Computed values

PET-OMat-S (machine-learned potential) predicts that B<sub>3</sub>As<sub>2</sub>Sb in No. 44 (biaxially strained by +2.4% in the (010) plane, cell otherwise fixed) has an energy relative to the unstrained structure of 15.78 meV per atom and a half-trace of the in-plane stress tensor (compression negative) of 6.479 GPa. r2SCAN predicts that tetragonal zirconia (under uniaxial strain of +2% in the [001] direction) has an energy relative to the unstrained structure of 3.729 meV per atom and a longitudinal stress in uniaxial tension (+) or compression (−) of 5.139 GPa. MACE-MPA-0 (machine-learned potential) gives Na<sub>2</sub>Ga<sub>2</sub>O<sub>2</sub>SSe in No. 6 ((001)-plane biaxial strain: +2%) an energy relative to the unstrained structure of 4.117 meV per atom and a half-trace of the in-plane stress tensor (compression negative) of 1.628 GPa. PET-OMat-S (machine-learned potential) gives Y6AlGaN2 in Fm-3m (+6.75% shear strain between [110] and [001]) an energy relative to the unstrained structure of 19.54 meV per atom and a shear stress σ<sub>s</sub> of 4.285 GPa. r2SCAN predicts that orthorhombic ZnSiN2 in Pna21 (+3.6% shear strain between [001] and [100]) has an energy relative to the unstrained structure of 4.223 meV per atom and a shear stress σ<sub>s</sub> of 3.656 GPa. PBEsol gives CdSnSiO<sub>5</sub> in No. 15 (under uniaxial strain of -1.6% in the [001] direction) an energy relative to the unstrained structure of 1.663 meV per atom and a longitudinal stress in uniaxial tension (+) or compression (−) of -2.748 GPa. LDA gives zinc sulfide (ZnS) in No. 156 (biaxially strained by -1.5% in the (10-10) plane, cell otherwise fixed) an energy relative to the unstrained structure of 5.471 meV per atom and a half-trace of the in-plane stress tensor (compression negative) of -3.224 GPa. PET-OMat-S (machine-learned potential) gives Ni<sub>4</sub>Sn<sub>5</sub>Ge<sub>3</sub> in No. 215 (under uniaxial strain of +2.4% in the [001] direction) an energy relative to the unstrained structure of 2.939 meV per atom and a longitudinal stress in uniaxial tension (+) or compression (−) of 2.057 GPa. BEEF-vdW gives MgBiO<sub>3</sub> in No. 148 ((10-10)-plane biaxial strain: +2%) an energy relative to the unstrained structure of 6.754 meV per atom and a half-trace of the in-plane stress tensor (compression negative) of 3.973 GPa. r2SCAN gives BeHg<sub>3</sub>S<sub>4</sub> in No. 121 ((001)-plane biaxial strain: -1%) an energy relative to the unstrained structure of 0.936 meV per atom and a half-trace of the in-plane stress tensor (compression negative) of -0.675 GPa. LDA gives Ba<sub>2</sub>BiTaO<sub>6</sub> in No. 12 ((100)-plane biaxial strain: +2%) an energy relative to the unstrained structure of 11.21 meV per atom and a half-trace of the in-plane stress tensor (compression negative) of 5.666 GPa. PET-OMAD-S (machine-learned potential) predicts that YNi<sub>2</sub>Si<sub>2</sub> in No. 139 ((110)-plane biaxial strain: -1%) has an energy relative to the unstrained structure of 1.720 meV per atom and a half-trace of the in-plane stress tensor (compression negative) of -1.988 GPa.